Calculated properties

MgCdZn2O4 (Pm, No. 6) by DFT-LDA -> distance from cadmium to the closest atom in its first coordination shell 2.134 Å, longest Cd–X distance (X = first-shell neighbor) 2.185 Å
CdZn3O4 (Pm, No. 6) by DFT (PBE) -> distance from cadmium to the closest atom in its first coordination shell 2.184 Å, longest Cd–X distance (X = first-shell neighbor) 2.236 Å